Computed values

Compound	Theory	Remark	Rate constant k(25 °C) per path for descent of the step by hopping [s⁻¹]	Rate constant k(100 °C) per path for descent of the step by hopping [s⁻¹]	Rate constant k(250 °C) per path for descent of the step by hopping [s⁻¹]	Rate constant k(400 °C) per path for descent of the step by hopping [s⁻¹]
single Sb adatom at an A step (with a square microfacet) of Hf(0001)	transition-state theory on PBEsol	the same calculation in r2SCAN+rVV10 missed its lab check on barriers	0.022	13	19000	1.1e+06
single Ir adatom at a densely packed step edge of Pt(100)	transition-state theory on RPBE with r2SCAN+rVV10's prefactor	the same calculation in r2SCAN+rVV10 missed its lab check on barriers; the adatom is metastable, as it's lower once it enters or rearranges the surface; functionals disagree on its spin	1.4e-09	2.5e-05	1.9	940
a single Cu adatom at a close-packed step of Nb(110)	transition-state theory on RPBE with PBEsol's prefactor	the same calculation in r2SCAN+rVV10 missed its lab check on barriers; the slab's magnetism may be an artefact	12000	510000	3.7e+07	4e+08
Os monomer at an A step, the kind with square microfacets, on Os(0001)	transition-state theory on RPBE with r2SCAN+rVV10's prefactor	the same calculation in r2SCAN+rVV10 missed its lab check on barriers	6.3e-05	0.15	1100	160000
single In adatom at a densely packed step edge of Au(100)	transition-state theory on RPBE with r2SCAN+rVV10's prefactor	the same calculation in r2SCAN+rVV10 missed its lab check on barriers	5.1e+06	7.1e+07	1.4e+09	7.6e+09
single Zr adatom at an A step (with a square microfacet) of Al(111)	transition-state theory on PBEsol with r2SCAN+rVV10's prefactor	the same calculation in r2SCAN+rVV10 missed its lab check on barriers; the adatom is metastable, as it's lower once it enters or rearranges the surface	4.4e-11	1.6e-06	0.24	180